Calculated properties

* amorphous InGaZnO_x (In/Ga/Zn molar ratio 1/4/1), O atom (of a hydroxyl; neighbours Ga at 1.89 Å (which has 3 O), In at 2.22 Å (6 O); H at 0.983 Å; 0.98 Å from the defect) at an O vacancy holding two H (charge +2; as one H on metal and a hydroxyl; the missing O was bonded to 3 Ga; nearest metals Ga at 1.5 Å, Zn at 2.9 Å, Ga at 3.0 Å, Ga at 3.0 Å and Ga at 3.0 Å): HSE06 ΔSCF on r2SCAN geometries (remark: a learned potential made the glass; includes a lasting rearrangement of the glass; without the cell's charged background, about 0.2 eV higher per unit of positive charge) O 1s XPS binding energy shift vs. the mean over O atoms in the defect-free film 0.90 eV
* TiN(100) (clean surface), O atom (in CO; bonded to C) of the adsorbed product of the step CoCp(CO)2 → Co(C5H5)(CO)* + CO*, surface concentration Γ = 0.86 nm⁻²: RPBE ΔSCF on r2SCAN+rVV10 geometries (remark: not checked against measurements; the product may have lower forms) ΔEB(O 1s) + Φ(adsorbate-free surface), relative to gaseous (C5H5)Co(CO)2, O bonded to C -3.25 eV